crystal  space group  method  result
Ag2PtMoTe6  P-6  r2SCAN+rVV10  atomic volume 26.0 Å^3/atom
Zn2Nb2Se5  P1  r2SCAN+rVV10  crystal density 5.94 g cm⁻³; E_compound − E_competing phases 88 meV/atom; atomisation energy per atom 4.24 eV per atom; D(EF) 0.17 per eV per atom